## Sn4S7Se (space group Cm), -1% uniaxial strain along [001]
DFT (LDA) results
average volume per atom: 21.8 Å³/atom

## LaZnPO (space group P4/nmm, no. 129), +1% biaxial strain in the (100) plane
DFT-r2SCAN results
average volume per atom: 18.4 Å³/atom